First-principles data

IrPtAl2 [Pmmm]
functional: DFT (PBEsol)
Poisson's ratio (Hill average): 0.325
longitudinal speed of sound in a polycrystal: 5.090 km/s
transverse speed of sound in a polycrystal: 2.594 km/s
elastic Debye temperature: 360.2 K

ScCu4Zn [F-43m]
functional: hybrid DFT (HSE06)
Poisson's ratio (Hill average): 0.307
longitudinal speed of sound in a polycrystal: 4.943 km/s
transverse speed of sound in a polycrystal: 2.610 km/s
elastic Debye temperature: 360.3 K